Calculated properties

| Compound | Space group | System | Method | Mean density of states in a window of roughly ±0.4 eV centred on EF [states/eV per atom] |
|---|---|---|---|---|
| GaAu2Ba5 | I4/mcm | V_Ga[0], supercell of 32 atoms | DFT-r2SCAN | 1.016 |